Computed values

## oxygen interstitial (O_i) in low-density amorphous InGaZnO4, density 5.24 g/cc, at a site where it rests at charge 0 as a peroxide ion, with O bonded to In at 2.15 Å, In at 2.43 Å, and O bonded to In at 2.15 Å, In at 2.23 Å
HSE06 results
remark: a learned potential made the glass; not checked against measurements, and a related check on crystals missed; the RPA puts such levels lower in energy; one site in one model; includes a lasting rearrangement of the glass
charge-state transition level (0/2-) under the CBM: 1.11 eV